Calculated properties

Calculations on Ge in Ia-3 (at 2.5 GPa) with PET-MAD-S 1.6 (machine-learned potential) yield an enthalpy relative to the R-3 structure of -16.32 meV/atom.

With RPBE, we obtain for RuLaBa2O6 in P-1, no. 2 (at a pressure of 5 GPa) (remark: doubtful: it includes the strain energy of another functional's geometry) an enthalpy relative to the R-3 structure of 0.020 meV/atom.